DFT results

Within HSE06, the aluminum–germanium complex (Al$_{Si}$–Ge$_{Si}$) in low quartz (SiO$_{2}$) (charge 0, spin 1/2, about C1 symmetry, nucleus: O with 1 Si at 1.62 Å and 1 Ge at 1.71 Å, 2.82 Å from the atom with the most spin) (remark: HSE06, which gave the structure, may spread the hole too far) is found to have an isotropic ¹⁷O hyperfine coupling a of 1.00 MHz, an axial ¹⁷O hyperfine coupling b (A∥ = a + 2b) of -6.24 MHz, a quadrupole coupling eQVzz/h of ¹⁷O of -7.02 MHz, a field-gradient asymmetry η of 0.40, a net spin on the atom (in its Voronoi cell) of 0.032 electrons and a net p spin on the atom (in its PAW sphere) of 0.030 electrons.
Within PBEsol on HSE06 geometries, an oxygen vacancy defect (Vac$_{O}$) in α-Al$_{2}$O$_{3}$ (charge +1, spin 1/2, about C2 symmetry, nucleus: O with 4 Al at 1.87 to 1.96 Å, 3.25 Å from the atom with the most spin, mean of 2 alike) is found to have an isotropic ¹⁷O hyperfine coupling a of -22.9 MHz, an axial ¹⁷O hyperfine coupling b (A∥ = a + 2b) of -4.54 MHz, a quadrupole coupling eQVzz/h of ¹⁷O of 2.51 MHz and a net spin on the atom (in its Voronoi cell) of 0.039 electrons.